First-principles data

Calculations on double perovskite Ca$_2$FeReO$_6$ with r²SCAN yield a modulus of elasticity in shear of 75 GPa and an elastic modulus (E) of 196 GPa.
With r²SCAN, we obtain for Sc$_4$S [R$\bar{3}$m] a modulus of elasticity in shear of 36 GPa and an elastic modulus (E) of 92 GPa.
With r²SCAN, we obtain for Hf2Re3Mn [P63/mmc] a modulus of elasticity in shear of 93 GPa and an elastic modulus (E) of 245 GPa.
With r2SCAN+rVV10, we obtain for Ca$_5$In$_2$Sb$_6$ [Pbam] a modulus of elasticity in shear of 24 GPa and an elastic modulus (E) of 61 GPa. In experiments on it, the shear modulus is 21.9 GPa (speed of sound).
With r²SCAN, we obtain for Li$_{24}$AgNb$_7$O$_{32}$ [R3m] a modulus of elasticity in shear of 64 GPa and an elastic modulus (E) of 158 GPa.
Calculations on AgHg$_2$AlSe$_4$ [I$\bar{4}$2m] with r²SCAN yield a modulus of elasticity in shear of 16 GPa and an elastic modulus (E) of 42 GPa.
With r2SCAN+rVV10, we obtain for ordered Hg$_{0.5}$Zn$_{0.5}$GeSb$_2$ [I$\bar{4}$] a modulus of elasticity in shear of 27 GPa and an elastic modulus (E) of 70 GPa.
Calculations on Sr$_2$LaO$_3$ [Immm] with r²SCAN yield a modulus of elasticity in shear of 60 GPa and an elastic modulus (E) of 152 GPa.
With r2SCAN+rVV10, we obtain for La2WO4(TeO3)2 [C2/c] a modulus of elasticity in shear of 42 GPa and an elastic modulus (E) of 110 GPa.
With r2SCAN+D4, we obtain for BiB$_{15}$Se$_{16}$ [Cm] a modulus of elasticity in shear of 25 GPa and an elastic modulus (E) of 63 GPa.
Calculations on Mo$_3$FeB$_3$ [Cmcm] with r²SCAN yield a modulus of elasticity in shear of 189 GPa and an elastic modulus (E) of 468 GPa.
With r²SCAN, we obtain for Hf5Re4In [P4/mmm] a modulus of elasticity in shear of 76 GPa and an elastic modulus (E) of 198 GPa.
With r²SCAN, we obtain for CsCl-type MnRh a modulus of elasticity in shear of 66 GPa and an elastic modulus (E) of 175 GPa.
Calculations on Sc$_4$Sn$_3$ [I$\bar{4}$3d] with r2SCAN+rVV10 yield a modulus of elasticity in shear of 44 GPa and an elastic modulus (E) of 111 GPa.
With r²SCAN, we obtain for ordered Hf$_{0.5}$Zr$_{0.5}$Ru [Fm$\bar{3}$m] a modulus of elasticity in shear of 101 GPa and an elastic modulus (E) of 259 GPa.
Calculations on ErMoF$_6$ [Fm$\bar{3}$m] with r2SCAN+U yield a modulus of elasticity in shear of 36 GPa and an elastic modulus (E) of 95 GPa.